r²SCAN predicts that the bound S–vacancy pair, with the vacancy on the O site, in RuO2 in P42/mnm (S adjacent to 3 Ru and 1 O) (remark: run without spin, though r2SCAN would give the crystal moments) has a shortest S-Ru distance of 2.11 Å, a shortest S-O distance of 2.55 Å and a distance of S from the nearest ideal O site (a vacated one) of 0.06 Å.